Computed values

HISS gives Cu on Hf's site in monoclinic HfO2 (space group P21/c) (net spin 2 μB at charge +1 and 1 μB at charge 0) (remark: the same atoms are lower as another defect; the spin is unsure; such values missed their lab check) an emission FWHM at 0 K for electron capture in charge state +1 of 0.49 eV.
HISS predicts that Co on Si's site in 4H-SiC (space group P63mc) (on the hexagonal site of Si, net spin 4 μB at charge -1 and 3 μB at charge -2) (remark: the spin is unsure; such values missed their lab check) has an emission FWHM at 0 K for electron capture in charge state -1 of 0.39 eV and a FWHM at 0 K of the luminescence from hole capture by a centre of charge -2 of 0.39 eV.
r2SCAN gives Sc on Ga's site next to a vacancy of Ga in wurtzite GaN (space group P63mc) (net spin 2 μB at charge -1 and 1 μB at charge -2) (remark: such values missed their lab check) an emission FWHM at 0 K for electron capture in charge state -1 of 0.31 eV and a FWHM at 0 K of the luminescence from hole capture by a centre of charge -2 of 0.32 eV.
r2SCAN gives H_i in diamond cubic Si (overall spin moment 1 μB when the defect charge is 0, 0 μB when it is -1, metastable arrangement when it is 0) (remark: one charge is never the lowest (negative U); such values missed their lab check) an emission FWHM at 0 K for electron capture in charge state 0 of 0.14 eV and a FWHM at 0 K of the luminescence from hole capture by a centre of charge -1 of 0.11 eV.
HISS gives Fe_i in beta-Si3N4 (space group P6_3/m, No. 176) (N↑ − N↓ equivalent to 4 μB at q = +2 and 3 μB at q = +1) (remark: such values missed their lab check) an emission FWHM at 0 K for electron capture in charge state +2 of 0.57 eV and a FWHM at 0 K of the luminescence from hole capture by a centre of charge +1 of 0.58 eV.
HISS gives the Be_Al–Vac_Al center in wurtzite AlN (space group P6_3mc, No. 186) (N↑ − N↓ equivalent to 0 μB at q = 0 and 1 μB at q = -1) (remark: the spin is unsure; may be a broken-symmetry spin state; such values missed their lab check) an emission FWHM at 0 K for electron capture in charge state 0 of 0.41 eV and a FWHM at 0 K of the luminescence from hole capture by a centre of charge -1 of 0.59 eV.
HSE06 gives Re_Zr in monoclinic ZrO2 (space group P2_1/c, No. 14) (N↑ − N↓ equivalent to 0 μB at q = +3 and 1 μB at q = +2) (remark: such values missed their lab check) an emission FWHM at 0 K for electron capture in charge state +3 of 0.55 eV.